Computed values

reaction Al(CH3CH(CH2)CH3)Cl* → AlCl* + CH3CH(CH2)CH3* on Al/Cu-terminated η2-CuAl(001) (axes b < c < a)
functional: r²SCAN+rVV10//rev-vdW-DF2
remark: this method puts whole depositions too far uphill
reaction energy with each species adsorbed separately: 0.10 eV

surface step NiCl2* + H* → NiCl* + HCl* on the Ni/Si-terminated (010) surface of NiSi, indexed with axes b < a < c
functional: rev-vdW-DF2
remark: this method puts whole depositions too far uphill
reaction energy with each species adsorbed separately: 1.03 eV

reaction H2* → 2 H* on Al/Co-terminated CoAl(110) precovered with 14.3 Al per nm², surface cell area 0.91 nm²
functional: rev-vdW-DF2
remark: not checked against measurements; an adsorbed state may be short-lived
reaction energy with each species adsorbed separately: -0.84 eV

*CH3Br → *CH3 + *Br over W(110)
functional: RPBE//rev-vdW-DF2
remark: not checked against measurements
reaction energy with each species adsorbed separately: -2.09 eV

bare (110) facet of RuO2, etch step *OH + *OH → *O + H2O(g) (H2O forming from OH and a neighbouring OH; once the site has reacted with 2 HBr), 1.18 nm² surface cell
functional: r²SCAN+rVV10
remark: not checked against measurements; other bonds change too; r2SCAN+rVV10's magnetism here may be an artefact; the initial surface may have a lower form
ΔE_rxn (separated products, best site found): 2.02 eV

the reaction Co(cyclo[C(CHCH3)CHCHCHCH])* → Co* + cyclo[C(CHCH3)CHCHCHCH]* on Co/Si-terminated CoSi2(110)
functional: rev-vdW-DF2
remark: this method puts whole depositions too far uphill; the surface itself rearranges
reaction energy with each species adsorbed separately: -0.47 eV

chlorinated monoclinic HfO2(-111), with 9.2 Cl per nm², ligand transfer Cl* + H(Me2amd) → Me2amd* + HCl (Me2amd = N,N'-dimethylacetamidinate), which hands Me2amd to a top Hf atom (originally bonded to 4 O and 3 Cl), 1.31 nm² cell
functional: ωB97M-V//r²SCAN+rVV10
remark: not checked against measurements; a far lower form of the product probably exists; a surface atom is also pulled from its site; includes the strain of a crowded layer; the product has a lower form
reaction energy ΔE = E(separated products) − E(separated reactants): 1.55 eV

reaction of adsorbed ZrI4 with adsorbed SiI3 to adsorbed ZrI3 and adsorbed SiI4 on Si-terminated ZrSi2(021) (axes c < a < b)
functional: RPBE//rev-vdW-DF2
remark: this method puts whole depositions too far uphill
reaction energy with each species adsorbed separately: 0.51 eV

reaction Hf(CH3O)(MeCp)2(CH3)* + H* → Hf(MeCp)2(CH3)* + CH3OH* on Si-terminated HfSi(210) (axes b < c < a)
functional: optB88-vdW//rev-vdW-DF2
remark: this method puts whole depositions too far uphill
reaction energy with each species adsorbed separately: 0.71 eV

bare Ta(110) facet, reaction MoCl4* → MoCl3* + Cl* (further dissociation; following MoCl5 → MoCl4* + Cl*; the grafted Mo is bonded to four Ta of the surface), 1.23 nm² surface cell
functional: rev-vdW-DF2//r²SCAN+rVV10
remark: not checked against measurements; other bonds change too; the starting surface has a lower form
reaction energy, E(products) − E(reactants): -0.38 eV

reaction CoCp(CO)2* → Co(CO)2* + (Cp)* on Co(0001)
functional: optB88-vdW//rev-vdW-DF2
remark: this method puts whole depositions too far uphill
reaction energy with each species adsorbed separately: -0.01 eV

Ge(100)-(2×1), with one H on each dimer atom, etch step (*Ge)2(*GeH)GeH + F2(g) → (*Ge)2(*GeH)GeF + HF(g) (F2 replacing H), 1.28 nm² cell
functional: rev-vdW-DF2//r²SCAN+rVV10
remark: not checked against measurements; the molecule's second half may instead land elsewhere or escape
adsorbed product complex energy with respect to the isolated reactants: -5.99 eV
desorption energy E_des of the volatile product: 0.17 eV

reaction NH3* + F* → NH2* + HF* on Ru(0001) precovered with 13.8 O per nm², surface cell area 1.02 nm²
functional: optB88-vdW//rev-vdW-DF2
remark: not checked against measurements; the layer rearranges into a higher form than its reference, and a lower one may exist
reaction energy with each species adsorbed separately: -0.23 eV

reaction SiH2I2* → SiH2I* + I* on Si-terminated IrSi(011) (axes b < a < c) precovered with 19.1 Ir per nm², surface cell area 1.57 nm²
functional: r²SCAN+rVV10//rev-vdW-DF2
remark: not checked against measurements; it may split as it lands; the surface itself rearranges; an adsorbed state may be short-lived
reaction energy with each species adsorbed separately: -2.04 eV

reaction Ir(EtCp)(cod)* → Ir(cyclo[CH2CH2CHCHCH2CHCHCH])(EtCp)* + H* on Ir(100), cod: 1,5-cyclooctadiene
functional: optB88-vdW//rev-vdW-DF2
remark: this method puts whole depositions too far uphill; an adsorbate's ring lies on the surface, and has nearly left its metal
reaction energy with each species adsorbed separately: -2.88 eV

ring opening of adsorbed cyclo[C(CH)CCCHCH] to adsorbed CHC(C)CHCHC on Al-terminated Ni2Al3(10-11)
functional: optB88-vdW//rev-vdW-DF2
remark: not checked against measurements
reaction energy with each species adsorbed separately: 0.44 eV

amorphous GeS2, reaction S-S + HBr → S-Br + H-S of one molecule with one S-S bond, at one 2.06 Å bond picked for a low product, with the attacked S bonded to 1 S and 1 Ge, and the leaving S to 1 S and 1 Ge at an angle of 114° to the bond
functional: r²SCAN+rVV10
remark: this method missed its lab check on reaction energies; a learned potential made the glass
ΔEr with respect to the isolated gas molecule and the empty glass host (exothermic if < 0): -0.63 eV

Pd(111) at a terrace loading of 3.8 Br/nm², etch step *PdBr + *Br → PdBr2(g) (the Pd is an adatom, and takes Br from the terrace), 1.05 nm² surface cell
functional: RPBE//r²SCAN+rVV10
remark: not checked against measurements; its electronic state is in doubt
reaction energy with the adsorbed products as the final state: -0.35 eV
E_rxn to the adsorbed product (lowest-energy configuration found): -0.45 eV

the reaction CH3OH* → CH3O* + H* on Rh(111) precovered with 1.9 acac per nm², 1.57 nm² cell, acac: acetylacetonate
functional: optB88-vdW//rev-vdW-DF2
remark: not checked against measurements
reaction energy with each species adsorbed separately: 0.22 eV

formation of Me-amd* and Si* from SiC(CH3)(NCH3)2* on the (111) surface of nickel, Me-amd: N,N'-dimethylacetamidinate
functional: optB88-vdW//rev-vdW-DF2
remark: not checked against measurements
reaction energy with each species adsorbed separately: -1.63 eV

4H-SiC(000-1), with one H on each top C atom, etch step (*Si)3CH + I(g) → (*Si)3C• + HI(g) (I• taking H), 0.98 nm² cell
functional: HSE06-D3(BJ)//r²SCAN+rVV10 with a ωB97M-V cluster correction
remark: not checked against measurements; on the hexagonally stacked one of this polytype's two terraces; without the halogen atom's spin-orbit coupling
reaction energy ΔE = E(separated products) − E(separated reactants): 1.24 eV

dissociation of adsorbed AlH(CH3)Cl into adsorbed AlH(CH3) and Cl on the Al/Ru-terminated RuAl(110) surface
functional: RPBE//rev-vdW-DF2
remark: this method puts whole depositions too far uphill
reaction energy with each species adsorbed separately: -0.07 eV

surface reaction N2O_ads → N2_ads + O_ads on Mo(110) with 2.7 × 10¹⁴ cm⁻² of preadsorbed CH2CHCH2, surface cell area 1.12 nm²
functional: optB88-vdW//rev-vdW-DF2
remark: not checked against measurements; an adsorbed state may be short-lived; it may split as it lands
reaction energy with each species adsorbed separately: -3.04 eV

reaction Ti(CH3)2Cp2* + H* → Ti(CH3)2(Cp)* + CpH* on Si/Ti-terminated Ti5Si3(0001)
functional: optB88-vdW//rev-vdW-DF2
remark: this method puts whole depositions too far uphill; the program warned about an electronic state
reaction energy with each species adsorbed separately: -0.80 eV